DFT results

1. HfCp2Cl2 adsorbed on bare β-Mo2N(001), coverage 0.69 per nm², intact: r2SCAN+rVV10 (remark: the surface is metastable, as it has a lower form; at best metastable, as a reacted form is lower in r2SCAN+rVV10) deformation energy of the surface 0.40 eV, deformation energy of the adsorbate 2.97 eV, interaction energy of the deformed adsorbate and surface -5.48 eV, nonlocal dispersion term of the adsorption energy -1.13 eV
2. (2,4-dimethylpentadienyl)(ethylcyclopentadienyl)ruthenium adsorbed on amorphous Si2N2O with 1.7 NH2, 3.4 OH and 3.4 NH per nm², coverage 0.85 per nm², intact: r2SCAN+rVV10 (remark: one small patch, and a learned potential made the glass; the surface is metastable, as it has a lower form) deformation energy of the surface 0.07 eV, deformation energy of the adsorbate 0.01 eV, interaction energy of the deformed adsorbate and surface -1.03 eV, nonlocal dispersion term of the adsorption energy -0.61 eV
3. XeF2 adsorbed on freestanding graphene, coverage 0.77 per nm², intact: r2SCAN+rVV10 deformation energy of the surface 0.00 eV, deformation energy of the adsorbate 0.00 eV, interaction energy of the deformed adsorbate and surface -0.27 eV, nonlocal dispersion term of the adsorption energy -0.17 eV, zero-point energy change on adsorption 0.01 eV, highest harmonic wavenumber of the adsorbate 537 cm-1
4. H2O on the fully Si–H terminated Si(110) surface, coverage 0.80 per nm², intact: r2SCAN+rVV10 deformation energy of the surface 0.01 eV, deformation energy of the adsorbate 0.00 eV, interaction energy of the deformed adsorbate and surface -0.15 eV, nonlocal dispersion term of the adsorption energy -0.06 eV, zero-point energy change on adsorption 0.03 eV, highest harmonic wavenumber of the adsorbate 3890 cm-1
5. H2S adsorbed on bare Ge(100), with buckled dimers (p(2×2)), coverage 0.78 per nm², intact: r2SCAN+rVV10 deformation energy of the surface 0.09 eV, deformation energy of the adsorbate 0.01 eV, interaction energy of the deformed adsorbate and surface -0.89 eV, nonlocal dispersion term of the adsorption energy -0.15 eV, zero-point energy change on adsorption 0.07 eV, highest harmonic wavenumber of the adsorbate 2557 cm-1
6. PH3 adsorbed on Mo(110), with half a layer of O in threefold hollows (2×1), coverage 0.89 per nm², intact: r2SCAN+rVV10 deformation energy of the surface 0.20 eV, deformation energy of the adsorbate 0.08 eV, interaction energy of the deformed adsorbate and surface -1.44 eV, nonlocal dispersion term of the adsorption energy -0.25 eV, zero-point energy change on adsorption 0.10 eV, highest harmonic wavenumber of the adsorbate 2451 cm-1
7. iPrOH adsorbed on bare β-Ga2O3(010), coverage 0.73 per nm², intact: r2SCAN+rVV10 (remark: the surface is metastable, as it has a lower form) deformation energy of the surface 0.37 eV, deformation energy of the adsorbate 0.20 eV, interaction energy of the deformed adsorbate and surface -2.69 eV, nonlocal dispersion term of the adsorption energy -0.32 eV
8. NH2 adsorbed on a freestanding MoS2 monolayer with one S vacancy per 16 top-layer S sites, coverage 0.72 per nm², intact: r2SCAN+rVV10 deformation energy of the surface 0.34 eV, deformation energy of the adsorbate 0.01 eV, interaction energy of the deformed adsorbate and surface -3.55 eV, nonlocal dispersion term of the adsorption energy -0.20 eV, zero-point energy change on adsorption 0.22 eV, highest harmonic wavenumber of the adsorbate 3446 cm-1
9. Si2Cl6 adsorbed at the hydroxylated (111) facet of bixbyite-structured Y2O3 bearing 3.1 bridging OH groups per nm², coverage 0.52 per nm², intact: r2SCAN+rVV10 (remark: partly dissociated, with a bond stretched by over 18%; at best metastable, as a reacted form is lower in r2SCAN+rVV10) deformation energy of the surface 1.47 eV, deformation energy of the adsorbate 3.54 eV, interaction energy of the deformed adsorbate and surface -7.86 eV, nonlocal dispersion term of the adsorption energy -0.65 eV
10. β-phase Si3N4(10-10) with 4.5 NH2 and 4.5 NH per square nanometre and SiCl4 adsorbed on it, coverage 0.76 per nm², intact: r2SCAN+rVV10 deformation energy of the surface 1.28 eV, deformation energy of the adsorbate 3.09 eV, interaction energy of the deformed adsorbate and surface -5.21 eV, nonlocal dispersion term of the adsorption energy -0.41 eV, zero-point energy change on adsorption 0.01 eV, highest harmonic wavenumber of the adsorbate 494 cm-1
11. ClF3 adsorbed on bare amorphous InGaZnO4, coverage 0.86 per nm², intact: r2SCAN+rVV10 (remark: partly dissociated, with a bond stretched by over 18%; one small patch, and a learned potential made the glass; at best metastable, as a reacted form is lower in r2SCAN+rVV10) deformation energy of the surface 0.53 eV, deformation energy of the adsorbate 0.75 eV, interaction energy of the deformed adsorbate and surface -2.58 eV, nonlocal dispersion term of the adsorption energy -0.25 eV, zero-point energy change on adsorption 0.02 eV, highest harmonic wavenumber of the adsorbate 640 cm-1
12. acetic acid adsorbed on α-cristobalite SiO2(101) with 4.9 single silanols per nm², coverage 0.61 per nm², intact: r2SCAN+rVV10 deformation energy of the surface 0.26 eV, deformation energy of the adsorbate 0.09 eV, interaction energy of the deformed adsorbate and surface -1.26 eV, nonlocal dispersion term of the adsorption energy -0.17 eV
13. TiCl4 adsorbed on the bare a-HfO2 surface (a = amorphous), coverage 0.84 per nm², intact: r2SCAN+rVV10 (remark: partly dissociated, with a bond stretched by over 18%; one small patch, and a learned potential made the glass) deformation energy of the surface 2.69 eV, deformation energy of the adsorbate 3.49 eV, interaction energy of the deformed adsorbate and surface -9.35 eV, nonlocal dispersion term of the adsorption energy -0.59 eV, zero-point energy change on adsorption 0.03 eV, highest harmonic wavenumber of the adsorbate 680 cm-1
14. Hf(NMe2)4 adsorbed on bare NiAl(110), coverage 1.08 per nm², intact: r2SCAN+rVV10 deformation energy of the surface 0.51 eV, deformation energy of the adsorbate 3.09 eV, interaction energy of the deformed adsorbate and surface -6.00 eV, nonlocal dispersion term of the adsorption energy -1.09 eV
15. AlMe3 adsorbed on hydroxylated α-Al2O3(0001), with 15.3 bridging OH per nm², coverage 0.73 per nm², intact: r2SCAN+rVV10 deformation energy of the surface 0.39 eV, deformation energy of the adsorbate 0.69 eV, interaction energy of the deformed adsorbate and surface -2.79 eV, nonlocal dispersion term of the adsorption energy -0.39 eV
16. H2 adsorbed on bare wurtzite ZnO(10-10), coverage 0.75 per nm², intact: r2SCAN+rVV10 deformation energy of the surface 0.02 eV, deformation energy of the adsorbate 0.01 eV, interaction energy of the deformed adsorbate and surface -0.24 eV, nonlocal dispersion term of the adsorption energy -0.05 eV, zero-point energy change on adsorption 0.10 eV, highest harmonic wavenumber of the adsorbate 4128 cm-1
17. SiPh(OMe)3 adsorbed on bare Cu(111), coverage 0.67 per nm², intact: r2SCAN+rVV10 deformation energy of the surface 0.08 eV, deformation energy of the adsorbate 0.15 eV, interaction energy of the deformed adsorbate and surface -1.72 eV, nonlocal dispersion term of the adsorption energy -0.99 eV
18. TiCl4 on Ir(111) bearing a (2×2) quarter layer of O at fcc sites, coverage 0.98 per nm², intact: r2SCAN+rVV10 deformation energy of the surface 0.34 eV, deformation energy of the adsorbate 1.96 eV, interaction energy of the deformed adsorbate and surface -4.54 eV, nonlocal dispersion term of the adsorption energy -0.77 eV, zero-point energy change on adsorption 0.02 eV, highest harmonic wavenumber of the adsorbate 484 cm-1
19. acetylacetone (enol) adsorbed on a free monolayer of h-BN, coverage 0.74 per nm², intact: r2SCAN+rVV10 deformation energy of the surface 0.01 eV, deformation energy of the adsorbate 0.01 eV, interaction energy of the deformed adsorbate and surface -0.55 eV, nonlocal dispersion term of the adsorption energy -0.33 eV
20. Si(nPr)Cl3 adsorbed on hydroxylated monoclinic ZrO2(-111), with 4.5 bridging OH per nm², coverage 0.75 per nm², intact: r2SCAN+rVV10 (remark: partly dissociated, with a bond stretched by over 18%; at best metastable, as a reacted form is lower in r2SCAN+rVV10; a bond of the surface opens) deformation energy of the surface 2.54 eV, deformation energy of the adsorbate 4.32 eV, interaction energy of the deformed adsorbate and surface -8.90 eV, nonlocal dispersion term of the adsorption energy -0.62 eV
21. BuSH adsorbed on Co(0001), with a full layer of H in fcc hollows, coverage 1.19 per nm², intact: r2SCAN+rVV10 deformation energy of the surface 0.00 eV, deformation energy of the adsorbate 0.00 eV, interaction energy of the deformed adsorbate and surface -0.55 eV, nonlocal dispersion term of the adsorption energy -0.42 eV
22. SiH3(NMe2) adsorbed on Si0.5Ge0.5(100)-(2×1), with one Cl on each dimer atom, coverage 0.82 per nm², intact: r2SCAN+rVV10 (remark: one random arrangement of the alloy) deformation energy of the surface 0.00 eV, deformation energy of the adsorbate 0.00 eV, interaction energy of the deformed adsorbate and surface -0.33 eV, nonlocal dispersion term of the adsorption energy -0.21 eV
23. NiCp2 adsorbed on bare NiSi(010), in the setting Pnma, whose b is the shortest axis, coverage 0.89 per nm², intact: r2SCAN+rVV10 (remark: partly dissociated, with a bond stretched by over 18%; the thin slab distorts; the surface is metastable, as it has a lower form) deformation energy of the surface 0.25 eV, deformation energy of the adsorbate 2.66 eV, interaction energy of the deformed adsorbate and surface -5.02 eV, nonlocal dispersion term of the adsorption energy -0.56 eV
24. MoF6 adsorbed on the bare (0001) facet of Ru, coverage 0.99 per nm², intact: r2SCAN+rVV10 (remark: at best metastable, as a reacted form is lower in r2SCAN+rVV10) deformation energy of the surface 0.32 eV, deformation energy of the adsorbate 4.81 eV, interaction energy of the deformed adsorbate and surface -7.46 eV, nonlocal dispersion term of the adsorption energy -0.64 eV
25. SiCl4 adsorbed on monolayer WSe2 (freestanding), coverage 0.66 per nm², intact: r2SCAN+rVV10 deformation energy of the surface 0.00 eV, deformation energy of the adsorbate 0.00 eV, interaction energy of the deformed adsorbate and surface -0.38 eV, nonlocal dispersion term of the adsorption energy -0.30 eV, zero-point energy change on adsorption 0.01 eV, highest harmonic wavenumber of the adsorbate 614 cm-1
26. H2S adsorption on GaN(0001) with F coverage of three quarters relative to the top Ga atoms, coverage 0.95 per nm², intact: r2SCAN+rVV10 (remark: the slab has an unscreened polarization field; a bond of the surface opens) deformation energy of the surface 0.81 eV, deformation energy of the adsorbate 0.02 eV, interaction energy of the deformed adsorbate and surface -2.42 eV, nonlocal dispersion term of the adsorption energy -0.18 eV, zero-point energy change on adsorption 0.10 eV, highest harmonic wavenumber of the adsorbate 2591 cm-1
27. tricarbonyl(2,3-dimethylbutadiene)ruthenium adsorbed on bare RuAl(110), coverage 1.00 per nm², intact: r2SCAN+rVV10 (remark: at best metastable, as a reacted form is lower in r2SCAN+rVV10) deformation energy of the surface 0.43 eV, deformation energy of the adsorbate 3.83 eV, interaction energy of the deformed adsorbate and surface -8.81 eV, nonlocal dispersion term of the adsorption energy -1.03 eV
28. HF adsorbed on fluorinated MgO(111), with 13.1 bridging F per nm², coverage 1.09 per nm², intact: r2SCAN+rVV10 deformation energy of the surface 0.02 eV, deformation energy of the adsorbate 0.01 eV, interaction energy of the deformed adsorbate and surface -0.19 eV, nonlocal dispersion term of the adsorption energy -0.05 eV, zero-point energy change on adsorption 0.05 eV, highest harmonic wavenumber of the adsorbate 3952 cm-1
29. imidazole adsorbed on W(110), with half a layer of O in threefold hollows (2×1), coverage 0.88 per nm², intact: r2SCAN+rVV10 (remark: at best metastable, as a reacted form is lower in r2SCAN+rVV10) deformation energy of the surface 0.29 eV, deformation energy of the adsorbate 0.05 eV, interaction energy of the deformed adsorbate and surface -1.78 eV, nonlocal dispersion term of the adsorption energy -0.40 eV
30. AlMe3 adsorbed on bare TiN(100), coverage 0.86 per nm², intact: r2SCAN+rVV10 deformation energy of the surface 0.23 eV, deformation energy of the adsorbate 0.76 eV, interaction energy of the deformed adsorbate and surface -3.14 eV, nonlocal dispersion term of the adsorption energy -0.50 eV
31. Al(CH3)2Cl/Pd(111) (clean surface), coverage 0.95 per nm², intact: r2SCAN+rVV10 (remark: partly dissociated, with a bond stretched by over 18%) deformation energy of the surface 0.10 eV, deformation energy of the adsorbate 2.36 eV, interaction energy of the deformed adsorbate and surface -4.71 eV, nonlocal dispersion term of the adsorption energy -0.55 eV
32. H2O adsorbed on the bare (111) facet of Ni, coverage 1.20 per nm², intact: r2SCAN+rVV10 deformation energy of the surface 0.06 eV, deformation energy of the adsorbate 0.01 eV, interaction energy of the deformed adsorbate and surface -0.66 eV, nonlocal dispersion term of the adsorption energy -0.14 eV, zero-point energy change on adsorption 0.07 eV, highest harmonic wavenumber of the adsorbate 3767 cm-1